Simulation summary

rev-vdW-DF2 gives the formation of SiH3SiHSiH3* and H* from Si3H8* on the Co/Si-terminated CoSi(100) slab with CO preadsorbed at a surface density of 3.4 nm⁻² (lateral cell area: 1.17 nm²) (remark: this method missed its lab check on clean surfaces' barriers; the barrier may be too low, as DFT didn't follow the whole path) a transition-state energy relative to the gas-phase reactant of -2.28 eV.
RPBE//rev-vdW-DF2 predicts that the reaction Sc(Me-amd)3* → Sc(Me-amd)2* + Me-amd* on Al/Sc-terminated Al3Sc(111) (Me-amd: N,N'-dimethylacetamidinate) has a transition-state energy relative to the gas-phase reactant of 0.38 eV.
rev-vdW-DF2 gives Ru(dmbd)(CO)3(ads) → Ru(CH3C(CH2)C(CH2)CH2)(CO)3(ads) + H(ads) on Ru(10-15) bearing 5.9 NH per square nanometre (1.69 nm² cell, dmbd: 2,3-dimethylbutadiene) (remark: this method missed its lab check on clean surfaces' barriers; the barrier may be far too high, as the path may not begin at the reactant's lowest pose; the layer rearranges into a higher form than its reference, and a lower one may exist; the search may have missed a lower arrangement of the layer; further bonds break past the saddle) a transition-state energy relative to the gas-phase reactant of -2.67 eV.
optB88-vdW//rev-vdW-DF2 gives H2O* → OH* + H* on EtCp-precovered Rh(211) (1.7 EtCp/nm²) (lateral cell area: 1.78 nm²) (remark: the same calculation in rev-vdW-DF2 missed its lab check on clean surfaces' barriers; any barrier to entering the layer is left out) a transition-state energy relative to the gas-phase reactant of 0.15 eV.
optB88-vdW//rev-vdW-DF2 predicts that TaI5(ads) → TaI4(ads) + I(ads) on TaSi2(10-12) (Si termination, Cl precoverage 7.9 nm⁻²) (lateral cell area: 1.53 nm²) (remark: the same calculation in rev-vdW-DF2 missed its lab check on clean surfaces' barriers; the surface itself rearranges; counts from the reactant's rearranged layer; the top may be too high, as its layer is in a higher form than the reactant's; may include a further rebuilding of the surface; any barrier to entering the layer is left out; only an estimate, as no saddle converged) has a transition-state energy relative to the gas-phase reactant of 0.04 eV.
rev-vdW-DF2 gives (CH3)3CNH2* → CH3C(CH2)(CH3)NH2* + H* on Ir(111) precovered with 2.9 CH2CHCH2/nm² (lateral cell area: 1.03 nm²) (remark: this method missed its lab check on clean surfaces' barriers; any barrier to entering the layer is left out) a transition-state energy relative to the gas-phase reactant of -0.41 eV.
RPBE//rev-vdW-DF2 gives the formation of SiH3SiHSiH3* and H* from Si3H8* on the Ni/Si-terminated NiSi(111) slab with PF3 preadsorbed at a surface density of 2.6 nm⁻² (lateral cell area: 1.16 nm²) (remark: any barrier to entering the layer is left out) a transition-state energy relative to the gas-phase reactant of 1.21 eV.
RPBE//rev-vdW-DF2 gives H2O* dissociation to OH* and H* on the PhEt-covered Mo(321) surface (1.2 PhEt/nm²) (1.67 nm² cell, PhEt: ethylbenzene) (remark: any barrier to entering the layer is left out) a transition-state energy relative to the gas-phase reactant of 0.30 eV.
RPBE//rev-vdW-DF2 gives the reaction Co(acac)2* → Co(acac)* + acac* on Si-terminated CoSi2(111) precovered with 16.1 Si per nm² (1.49 nm² cell, acac: acetylacetonate) (remark: the barrier may be too high, as the path starts above the reactants' lowest state; the program warned about an electronic state) a transition-state energy relative to the gas-phase reactant of 1.02 eV and a transition-state destabilisation relative to the clean surface, both energies referenced to the gas (positive = less stable) of -0.01 eV.
r²SCAN+rVV10//rev-vdW-DF2 predicts that the dissociation of Ni(CO)4* into Ni(CO)3* and CO* on the Si-terminated NiSi2(111) slab precovered by CO at 5.2 per nm² (lateral cell area: 1.15 nm²) (remark: the same calculation in rev-vdW-DF2 missed its lab check on clean surfaces' barriers; the surface itself rearranges; any barrier to entering the layer is left out) has a transition-state energy relative to the gas-phase reactant of -0.05 eV.
optB88-vdW//rev-vdW-DF2 predicts that the reaction HBr* → Br* + H* on Al-terminated Al3Ta(110) precovered with 7.2 Br per nm² (1.4 nm² cell) (remark: the same calculation in rev-vdW-DF2 missed its lab check on clean surfaces' barriers; the layer has a lower arrangement that the search missed; the surface itself rearranges; may include a further rebuilding of the surface; any barrier to entering the layer is left out; the saddle is mainly another motion than the bond's breaking) has a transition-state energy relative to the gas-phase reactant of 0.06 eV.
RPBE//rev-vdW-DF2 predicts that the reaction Ti(CH3)Cl3* → Ti(CH2)Cl3* + H* on Al-terminated γ-TiAl(110) precovered with 17.5 Al per nm² (lateral cell area: 1.37 nm²) (remark: DFT didn't follow the whole path) has a transition-state energy relative to the gas-phase reactant of 1.09 eV and a transition-state destabilisation relative to the clean surface, both energies referenced to the gas (positive = less stable) of 0.76 eV.